{"formula": "Sn3Te2Se", "sg": "No. 62", "xc": "r²SCAN+rVV10", "bulk modulus B_0 [GPa]": 26}
{"formula": "Hf4AsN4Cl2", "sg": "No. 166", "xc": "r²SCAN+rVV10", "bulk modulus B_0 [GPa]": 80}
{"formula": "KZnAs", "sg": "No. 194", "xc": "r²SCAN+rVV10", "bulk modulus B_0 [GPa]": 38}
{"formula": "Hf6Os5Hg", "sg": "No. 123", "xc": "GGA-PBEsol", "bulk modulus B_0 [GPa]": 206}